With r2SCAN, we obtain for Ce on B's site in BN (F-43m) a Ce–N nearest-neighbour bond length for charge 0 of 2.01 Å and an off-centre displacement of the Ce atom at charge 0 of 0.01 Å.